DFT results

Formula	Space group	System	Functional	Remark	Result	expt.
hexagonal InNbHfC	#186	-	r²SCAN	-	density 9.99 g/cm³; energy above competing phases 2 meV/atom; cohesive energy 6.38 eV/atom; states at Fermi level 0.28 per eV per atom	-
orthorhombic Au₃Pd₂Sr₃	#63	-	PBEsol	-	shear modulus 20 GPa; Young's modulus 53 GPa	-
tetragonal La₅As₄S	#87	-	PBEsol	-	phonon-limited resistivity at 300 K along the best direction 27.02 μΩ cm; ratio of the highest to the lowest resistivity by direction 1.05; phonon-limited resistivity at 77 K by Ziman's formula 4.31 μΩ cm; rise of the phonon-limited resistivity with temperature at 300 K 0.360 % per K; Drude lifetime of the electrons at 300 K 20.0 fs; plasma energy in PBEsol 2.96 eV	-
tetragonal Sn₂GaTa₅(112)	#140	-	r²SCAN	-	surface energy 1.98 J/m²	-
LuNi5	P6/mmm	(30-31) surface	r²SCAN	-	work function 4.08 eV	-
trigonal Al₂MgSi₂	#164	-	r²SCAN	-	density 2.35 g/cm³; energy above competing phases 39 meV/atom; cohesive energy 3.67 eV/atom; states at Fermi level 0.13 per eV per atom	-
olivine-type Mg₂GeS₄(100)	-	-	r2SCAN+rVV10	-	surface energy 0.60 J/m²	-
trigonal Ti₆O(0001)	#163	-	r²SCAN	-	surface energy 2.13 J/m²	-
orthorhombic Mg₃Te₂Se	#36	temperature: 600, bands: hse06, carriers: holes, doping: 19	AMSET without the carriers' screening of phonons (r2SCAN's bands fitted to HSE06's, with spin-orbit coupling)	-	mobility of holes at 600 K by AMSET 4 cm²/(V s); mobility of holes at 600 K by AMSET along the second-best axis 4 cm²/(V s); share of polar phonons in the pure crystal's scattering of holes at 600 K 90 %; rate at which polar phonons scatter holes in the pure crystal at 600 K 230.6 per ps; mobility with 10¹⁹ holes per cm³ at 600 K by AMSET 3 cm²/(V s); conductivity with 10¹⁹ holes per cm³ at 600 K by AMSET 5 S/cm	-
tetragonal Al₂Co₃Fe	#123	-	r2SCAN+rVV10, with independent particles	-	film's extinction coefficient k at 193 nm 1.94; film's refractive index n at 193 nm 2.11	-
tetragonal CdCa₂N₂	#139	-	DD-RSH-CAM with spin-orbit coupling	-	computed band gap 1.24 eV	-
SrZn7O8	P3m1	(10-10) surface	r²SCAN	-	surface energy 0.73 J/m²	-
orthorhombic ZnHg₂S₃	#36	-	AMSET (on r2SCAN's bands)	-	mobility of electrons in the photodiode 475.6 cm²/(V s); mobility of holes in the photodiode 15.3 cm²/(V s)	-
rock-salt magnesium sulfide	#225	temperature: 300	Boltzmann equation in PET-MAD, on a structure that the potential relaxed and DFT didn't	-	mean lattice thermal conductivity at 300 K by the Boltzmann equation in a learned potential 17.80 W/(m K); lattice thermal conductivity in its best direction at 300 K by the Boltzmann equation in a learned potential 17.80 W/(m K); lattice thermal conductivity in its worst direction at 300 K by the Boltzmann equation in a learned potential 17.80 W/(m K); ratio of the best direction's lattice thermal conductivity to the worst's at 300 K by the Boltzmann equation in a learned potential 1.00; mean lattice thermal conductivity with one isotope of each element at 300 K by the Boltzmann equation in a learned potential 18.76 W/(m K); mean width of the phonons, as a share of their frequency, at 300 K by the Boltzmann equation in a learned potential 1.31 %	-
CoAl3O6	R3	-	r2SCAN+U	-	shear modulus 165 GPa; Young's modulus 408 GPa	-
orthorhombic Ag₂BaGeTe₄	#23	-	HSE06	-	computed band gap 0.00 eV	-
Ga3AlO6	R-3	-	r2SCANh	-	volume 9.3 Å³ per atom	-
tetragonal barium germanate (BaGeO₃)	#88	-	HSE06	-	computed least direct gap 3.41 eV; density 5.67 g/cm³; energy above competing phases 202 meV/atom	BaGeO3 (hexagonal): density = 4.73 g/cm³
MgCdZn2S4	I-4	temperature: 300	Boltzmann equation in r2SCAN+rVV10	-	mean lattice thermal conductivity at 300 K by the Boltzmann equation in r2SCAN 9.78 W/(m K); lattice thermal conductivity in r2SCAN with dispersion forces at 300 K in the worst direction 8.99 W/(m K); ratio of the best direction's lattice thermal conductivity to the worst's at 300 K by the Boltzmann equation in r2SCAN 1.13; mean width of the phonons, as a share of their frequency, at 300 K by the Boltzmann equation in r2SCAN 1.45 %; share of the lattice thermal conductivity that is tunnelling between modes at 300 K by the Boltzmann equation in r2SCAN 1.10 %	-
Na2W2O7	Cmc21	-	r2SCANh, of the electrons alone, at long wavelengths	-	birefringence 0.233; refractive index 2.016	-
Hg4ZnSe5	R3m	(11-20) surface	r²SCAN	-	ionization potential 5.59 eV	-
LiMnVO4	Cmcm	temperature: 300	Boltzmann equation in r2SCAN+U	without scattering by spins	mean lattice thermal conductivity in r2SCAN+U at 300 K 6.19 W/(m K); lattice thermal conductivity in its worst direction at 300 K by the Boltzmann equation in r2SCAN+U 5.55 W/(m K); ratio of the best direction's lattice thermal conductivity to the worst's at 300 K by the Boltzmann equation in r2SCAN+U 1.25	-
Ba3NiIr2O9	P63/mmc	-	r2SCAN, with independent particles	-	film's extinction coefficient k at 248 nm 1.06; film's refractive index n at 248 nm 2.62	-
ZnInAlSe4	I-4	-	r²SCAN	-	largest coupling of a longitudinal thickness vibration 0.537 %; largest longitudinal piezoelectric strain coefficient 3.2 pC/N; largest longitudinal piezoelectric stress coefficient 0.19 C/m²; largest transverse coefficient e31,f of a clamped film 0.19 C/m²; largest longitudinal piezoelectric voltage coefficient 38.1 mV m/N; largest harvesting figure e31,f²/ε 0.5 GPa	-